{"formula": "the reaction CH3CH(CH3)OH* → CH3CH(CH2)OH* + H* on Ru(0001) precovered with 2.9 tmm per nm²", "case": "1.02 nm² cell, tmm: trimethylenemethane", "xc": "rev-vdW-DF2", "carbon-hydrogen distance in the activated complex (bond being broken) [Å]": 1.51, "modulus of the imaginary harmonic frequency of the transition structure on a rigid slab [cm-1]": 942, "Bader charge on the adsorbate in the transition state (net) [e]": -0.16, "ZPVE correction to the forward barrier height [eV]": -0.14}
{"formula": "BN", "sg": "F-43m", "case": "Si on B's site next to Si on B's site, charge +1, spin 1/2, about C2v symmetry, nucleus: Si with 4 N at 1.70 to 1.73 Å, part of the defect and with the most spin, mean of 2 alike", "xc": "PBEsol on HSE06 geometries", "site spin magnetisation (Voronoi-cell integration) [electrons]": 0.187}